Computed values

At the TASK level, C on Si's site with added F near the interface of nitrided SiO2 on the polar faces of 4H-SiC (5.8 Å inside 4H-SiC at interface 1 with nitrided SiO₂ (Si face, (0001))) (remark: one site in one model; the same calculation in HSE06 missed its lab check) shows an ε(+1/-1) − E_VBM, 4H-SiC of 1.58 eV. At the r2SCAN level, interstitial C near the interface of Al2O3 on 4H-SiC(0001) (5.4 Å into the 4H-SiC from interface 2, the C face, (000-1), of 4H-SiC against Al2O3, bonded to 1 C + 2 Si at charge +2, bonded to 4 Si at charge -2) (remark: one site in one model; the same calculation in HSE06 missed its lab check) shows an ε(+1/0) − E_VBM, 4H-SiC of 1.19 eV.